According to r²SCAN+rVV10, Ba4 P2 Pd1 in I4̄2d, tetragonal has an electron effective mass of 0.39 m₀.

According to DFT-r2SCAN, Co3 Cu1 Ni2 S8 in R3m, rhombohedral has a formation energy per atom of -0.5 eV atom⁻¹.

According to DFT-r2SCAN, As4 Fe3 Mn1 in Pm, monoclinic has a Mn atomic magnetic moment μ(Mn) of 3.20 μB.

According to r²SCAN+U, Li2Fe2NpO6 in C2/m has a density of states effective mass for electrons of 9.4 m₀, a conduction-band effective DOS at 300 K of 7.2e+20 cm⁻³, an energy separation to the next conduction band of the same spin of 0.00 eV, a m_h of 12 m₀, a hole DOS mass m_dh of 12 m₀ and a 300 K effective density of valence-band states N_V of 1e+21 cm⁻³.

According to r²SCAN+U, Ba1 O8 V3 in P1̄, triclinic has an elastic modulus c24 of 18.6 GPa, an elastic modulus c25 of 4.0 GPa, an elastic modulus c26 of -5.4 GPa, an elastic modulus c34 of -4.7 GPa, an elastic modulus c35 of -2.0 GPa and an elastic modulus c36 of -1.3 GPa.

At the DFT-r2SCAN level, CaCo2AsP in I4mm shows a mean Ca Bader volume of 12.6 Å^3, a mean Co Bader volume of 12.4 Å^3, a mean As Bader volume of 20.2 Å^3 and a mean P Bader volume of 18.2 Å^3.

At the r²SCAN+rVV10 level, Cd1 I8 Li3 Na3 in R3̄m, rhombohedral shows a principal component of the electric field gradient at the sodium site of -0.106 ×10²¹ V/m², a Na-site field-gradient asymmetry parameter of 0.40, a Na quadrupolar coupling constant C_Q (absolute value) of 0.268 MHz, a highest Na NQR frequency of 0.137 MHz, a principal component of the electric field gradient at the lithium site of 0.00 ×10²¹ V/m² and a principal component of the electric field gradient at the cadmium site of 0.58 ×10²¹ V/m².

According to DFT-HSE06, Au1 Fr1 S2 in Cmcm, orthorhombic has a computed energy band gap of 2.1 eV.

According to DFT-r2SCAN, NdIrH6 in R-3m has an electron effective mass of 0.68 m₀.

According to r²SCAN+U shifted to the HSE06 gap, Cu1 Mn4 O8 in C2/m, monoclinic has a zero-frequency electronic refractive index of 2.29, an ε_inf of 5.25, a RI at 589 nm of 2.43, a birefringence in the long-wavelength limit of 0.249, an optical birefringence at 589 nm of 0.264 and a threshold energy for direct absorption of 1 per micrometer of 2.95 eV.

According to DFT-r2SCAN, P2 S6 Sr2 in P2₁/c, monoclinic has an average Sr Bader charge of 1.59 e, an average P Bader charge of 1.35 e and an average S Bader charge of -0.98 e.

At the DFT-r2SCAN level, Al1 Cu5 Zr6 in Immm, orthorhombic shows a principal component of the electric field gradient at the aluminum site of -0.42 ×10²¹ V/m², an Al-site field-gradient asymmetry parameter of 0.43, an Al quadrupolar coupling constant C_Q (absolute value) of 1.50 MHz and a highest Al NQR frequency of 0.434 MHz.

According to DFT-r2SCAN, C1 Pd2 Y6 in P2₁/c, monoclinic has an electron count per formula unit in the interstitial region of 0.45.

According to DFT-HSE06, iron diselenide in Pa3̄, cubic has a computed energy band gap of 1.6 eV. Measurements on FeSe2 (Pnnm) find a band gap of 0.9 eV.

At the DFT-r2SCAN level, Mo3 Ta5 in C2/m, monoclinic shows a L* of 79, a CIELAB a* of 1, a b* (CIELAB color) of 1 and a CIELAB chroma C* of 2.

According to r²SCAN shifted to the HSE06 gap, Mg1 O6 Pa2 in Pnnm, orthorhombic has a zero-frequency electronic refractive index of 1.96, an ε_inf of 3.86, a RI at 589 nm of 2.01, a birefringence in the long-wavelength limit of 0.055, an optical birefringence at 589 nm of 0.058 and a V-number of 33.

According to DFT-r2SCAN, ilmenite-type zinc metasilicate has a principal component of the electric field gradient at the zinc site of 3.41 ×10²¹ V/m², a Zn-site field-gradient asymmetry parameter of 0.00, a Zn quadrupolar coupling constant C_Q (absolute value) of 10.0 MHz, a highest Zn NQR frequency of 3.01 MHz, a principal component of the electric field gradient at the silicon site of 0.49 ×10²¹ V/m² and a Si-site field-gradient asymmetry parameter of 0.00.

According to r²SCAN+rVV10, aluminium monotelluride in C2/m, monoclinic has a V/N of 31 Å3/atom.

At the DFT-r2SCAN level, L12 ThRh₃ (remark: metallic, and in good metals electrons carry most of the heat) shows a K/μ of 2.34, a v_l of 4.71 km/s, a transverse sound velocity of 2.46 km/s, an average sound velocity of 2.75 km/s, a Debye temperature of 317 K and a lower limit of lattice thermal conductivity of 0.80 W m-1 K-1.

At the DFT-r2SCAN level, N1 Ti4 Zn2 in Fd3̄m, cubic shows a mean Ti Bader volume of 11.7 Å^3, a mean Zn Bader volume of 18.9 Å^3 and a mean N Bader volume of 12.0 Å^3.

According to DFT-HSE06, Ba1 Cu1 O5 Ru1 in P1̄, triclinic has a computed energy band gap of 1.0 eV.

At the r²SCAN+rVV10 level, C₁₆H₁₈ClNO in P1̄, triclinic shows a hole effective mass m_h* at 11° from [100] of 6.6 m₀ and a hole effective mass at 13° from the normal to the ac plane of 42 m₀.

At the DFT-r2SCAN level, Li3 S8 Sc3 Zr1 in R3̄m, rhombohedral shows an in-plane (ab) hole effective mass of 0.70 m₀ and a m_h* along c of 1.1 m₀.

According to DFT-r2SCAN, LuOs2Al10 in Cmcm has a NN Os–Al separation of 2.55 Å, a shortest Al–Al distance of 2.62 Å and a NN Lu–Al separation of 3.10 Å.